First-principles data

Within r2SCAN+SOC, a Si substitutional on Bi in cubic Ag4SnBi (F-43m, No. 216) (substitution level 1/4) is found to have a density of states within about 0.4 eV of the Fermi energy of 0.319 states/eV per atom. NaSrTa2O6 (Cmmm) was studied in DFT-r2SCAN, where its density of states within about 0.4 eV of the Fermi energy equals 0.174 states/eV per atom. Within DFT-PBEsol, a Ti substitutional on Al in D03-ordered triiron aluminide (substitution level 1/8) is found to have a density of states within about 0.4 eV of the Fermi energy of 1.003 states/eV per atom, a spin polarization ratio near the Fermi energy of -18.60 %, a total spin magnetic moment of the cell of 45.34 μ_B and a maximum local spin moment of 2.381 μ_B. A Ni substitutional on Au in monoclinic LaAu2ZnAl2 (C2/m, No. 12) (substitution level 1/8) was studied in GAM, where its density of states within about 0.4 eV of the Fermi energy equals 0.580 states/eV per atom. Within DFT-HSE06, a Ge substitutional on In in orthorhombic LaZn2In (Pmma, No. 51) (substitution level 1/8) is found to have a density of states within about 0.4 eV of the Fermi energy of 0.368 states/eV per atom. Within DFT-PBEsol, a neutral N interstitial defect in tetragonal TiIr2In (P4/mmm, No. 123) (periodic cell with 32 atoms) is found to have a density of states within about 0.4 eV of the Fermi energy of 0.427 states/eV per atom. A Mg substitutional on Ga (site 1 of 3) in monoclinic Ga3Al5N7As (Cm, No. 8) (substitution level 1/6) was studied in DFT-r2SCAN, where its density of states within about 0.4 eV of the Fermi energy equals 0.023 states/eV per atom. The neutral Co vacancy (next to 4 Co, 4 Ru and 4 W) in tetragonal TiWRu3Co3 (P4mm, No. 99) (periodic cell with 32 atoms) was studied in optPBE-vdW, where its density of states within about 0.4 eV of the Fermi energy equals 1.150 states/eV per atom. Within MS1, a Cd substitutional on Mg (next to 9 Mg and 3 Zr) in rhombohedral Mg3Zr2 (R-3m, No. 166) (16.7% Cd substitution) is found to have a density of states within about 0.4 eV of the Fermi energy of 0.697 states/eV per atom. Within DFT-HSE06, rhombohedral Ti8C5 (R-3m, No. 166) (remark: doubtful: the average over energy may be far from the value at the Fermi level itself, and can even change the other way) is found to have a density of states within about 0.4 eV of the Fermi energy of 0.331 states/eV per atom. Pd substituting for Rh (site 2 of 3) in La2Rh4AgAs3 (C222) (1 in 12) was studied in DFT-HSE06, where its density of states within about 0.4 eV of the Fermi energy equals 0.376 states/eV per atom. Within DFT-HSE06, the neutral Al vacancy (site 2 of 3) in monoclinic CaCu6Al6 (C2/m, No. 12) (periodic cell with 26 atoms) is found to have a density of states within about 0.4 eV of the Fermi energy of 0.282 states/eV per atom.